{"compound": "monoclinic NaNiO2", "method": "r2SCAN+U+rVV10", "calculated energy gap [eV]": 0.7}
{"compound": "Ge-I", "system": "(110) surface", "experiment": "Ge (Fd-3m): surface energy = 1.06 J/m² ({111} implied)", "method": "LDA", "surface energy σ [J/m2]": 1.2}